Calculated properties

Calculations on F on C's site in 4H-SiC in P63mc (4H polytype, hexagonal (h) C site, charge +1, F relaxed off the site) with HSE06 (partly with r²SCAN force constants) + T-matrix (remark: not checked against measurements; the defect's scattering is probably a little low; a weak resonance can come from the cell's size; from a small supercell, whose images affect the defect strongly) yield a resonant phonon-scattering frequency of 4.1 THz.